DFT results

- C8H13N2O5P in Pc, monoclinic: r²SCAN with spin–orbit coupling spin splitting ΔE_VB 0.00 meV, conduction-band spin splitting 0.00 meV
- TlAsO2 in Cc, monoclinic: r²SCAN with spin–orbit coupling spin splitting ΔE_VB 7 meV, valence-band linear Rashba/Dresselhaus spin-splitting coefficient 0.08 eV Å, conduction-band spin splitting 13 meV, linear spin-splitting coefficient of the conduction band 0.36 eV Å
- KTlBaF6 in P-31c, trigonal: r²SCAN with spin–orbit coupling spin splitting ΔE_VB 0.00 meV, valence-band linear Rashba/Dresselhaus spin-splitting coefficient 0.00 eV Å, conduction-band spin splitting 0.00 meV, linear spin-splitting coefficient of the conduction band 0.00 eV Å
- Rb2K3NaBr6 in C2/m, monoclinic: r²SCAN with spin–orbit coupling spin splitting ΔE_VB 0.00 meV, valence-band linear Rashba/Dresselhaus spin-splitting coefficient 0.00 eV Å, conduction-band spin splitting 0.00 meV, linear spin-splitting coefficient of the conduction band 0.00 eV Å
- C7H12N2O6 in P21, monoclinic: r²SCAN with spin–orbit coupling spin splitting ΔE_VB 0.00 meV, conduction-band spin splitting 0.00 meV
- Li2ZrBr6 in P-31m: r²SCAN with spin–orbit coupling spin splitting ΔE_VB 0.00 meV, valence-band linear Rashba/Dresselhaus spin-splitting coefficient 0.00 eV Å, conduction-band spin splitting 0.00 meV, linear spin-splitting coefficient of the conduction band 0.00 eV Å
- PSe in C2/m, monoclinic: r²SCAN with spin–orbit coupling spin splitting ΔE_VB 0.00 meV, valence-band linear Rashba/Dresselhaus spin-splitting coefficient 0.00 eV Å, conduction-band spin splitting 0.00 meV, linear spin-splitting coefficient of the conduction band 0.00 eV Å
- SrCaLaSbO6 in P-1, triclinic: r²SCAN with spin–orbit coupling spin splitting ΔE_VB 0.00 meV, valence-band linear Rashba/Dresselhaus spin-splitting coefficient 0.00 eV Å, conduction-band spin splitting 0.00 meV, linear spin-splitting coefficient of the conduction band 0.00 eV Å
- RbKTiCl6 in P312, trigonal: r²SCAN with spin–orbit coupling spin splitting ΔE_VB 21 meV, conduction-band spin splitting 0.00 meV
- NiHf2S4 in Cm: r²SCAN with spin–orbit coupling spin splitting ΔE_VB 0.00 meV, valence-band linear Rashba/Dresselhaus spin-splitting coefficient 0.05 eV Å, conduction-band spin splitting 12 meV, linear spin-splitting coefficient of the conduction band 0.09 eV Å
- C6H18MgN4O12S2 in P-1, triclinic: r²SCAN with spin–orbit coupling spin splitting ΔE_VB 0.00 meV, valence-band linear Rashba/Dresselhaus spin-splitting coefficient 0.00 eV Å, conduction-band spin splitting 0.00 meV, linear spin-splitting coefficient of the conduction band 0.00 eV Å
- Ag2HgGeF8 in P2/m, monoclinic: r²SCAN with spin–orbit coupling spin splitting ΔE_VB 0.00 meV, valence-band linear Rashba/Dresselhaus spin-splitting coefficient 0.00 eV Å, conduction-band spin splitting 0.00 meV, linear spin-splitting coefficient of the conduction band 0.00 eV Å
- LiSr2Be(B2O5)(BO3) in P21/c: r²SCAN with spin–orbit coupling spin splitting ΔE_VB 0.00 meV, valence-band linear Rashba/Dresselhaus spin-splitting coefficient 0.00 eV Å, conduction-band spin splitting 0.00 meV, linear spin-splitting coefficient of the conduction band 0.00 eV Å
- PdSBrCl in P-1, triclinic: r²SCAN with spin–orbit coupling spin splitting ΔE_VB 0.00 meV, valence-band linear Rashba/Dresselhaus spin-splitting coefficient 0.00 eV Å, conduction-band spin splitting 0.00 meV, linear spin-splitting coefficient of the conduction band 0.00 eV Å
- ordered BiIn2.25Ga0.75S6 in Pm, monoclinic: r²SCAN with spin–orbit coupling spin splitting ΔE_VB 1 meV, conduction-band spin splitting 0.00 meV
- TcO3Cl in P21/c: r²SCAN with spin–orbit coupling spin splitting ΔE_VB 0.00 meV, valence-band linear Rashba/Dresselhaus spin-splitting coefficient 0.00 eV Å, conduction-band spin splitting 0.00 meV, linear spin-splitting coefficient of the conduction band 0.00 eV Å
- TaVRu2Sb2 in Pm: r²SCAN with spin–orbit coupling spin splitting ΔE_VB 0.00 meV, valence-band linear Rashba/Dresselhaus spin-splitting coefficient 0.15 eV Å, conduction-band spin splitting 0.00 meV
- RbAu3Se2 in P-3m1, trigonal: r²SCAN with spin–orbit coupling spin splitting ΔE_VB 0.00 meV, valence-band linear Rashba/Dresselhaus spin-splitting coefficient 0.00 eV Å, conduction-band spin splitting 0.00 meV, linear spin-splitting coefficient of the conduction band 0.00 eV Å
- Na3Zn2SbO6 in C2/m, monoclinic: r²SCAN with spin–orbit coupling spin splitting ΔE_VB 0.00 meV, valence-band linear Rashba/Dresselhaus spin-splitting coefficient 0.00 eV Å, conduction-band spin splitting 0.00 meV, linear spin-splitting coefficient of the conduction band 0.00 eV Å
- Rb2Hg3Br8 in C2/m: r²SCAN with spin–orbit coupling spin splitting ΔE_VB 0.00 meV, valence-band linear Rashba/Dresselhaus spin-splitting coefficient 0.00 eV Å, conduction-band spin splitting 0.00 meV, linear spin-splitting coefficient of the conduction band 0.00 eV Å
- BaAlPbH in P3m1, trigonal: r²SCAN with spin–orbit coupling spin splitting ΔE_VB 0.00 meV, valence-band linear Rashba/Dresselhaus spin-splitting coefficient 0.05 eV Å, conduction-band spin splitting 0.00 meV, linear spin-splitting coefficient of the conduction band 0.10 eV Å
- ordered Rb0.5K0.5AlCl4 in R-3, rhombohedral: r²SCAN with spin–orbit coupling spin splitting ΔE_VB 0.00 meV, valence-band linear Rashba/Dresselhaus spin-splitting coefficient 0.00 eV Å, conduction-band spin splitting 0.00 meV, linear spin-splitting coefficient of the conduction band 0.00 eV Å
- BaSrOSe in Pca21: r²SCAN with spin–orbit coupling spin splitting ΔE_VB 0.00 meV, conduction-band spin splitting 0.00 meV
- Zn2ScAsO6 in C2/c, monoclinic: r²SCAN with spin–orbit coupling spin splitting ΔE_VB 0.00 meV, valence-band linear Rashba/Dresselhaus spin-splitting coefficient 0.00 eV Å, conduction-band spin splitting 0.00 meV, linear spin-splitting coefficient of the conduction band 0.00 eV Å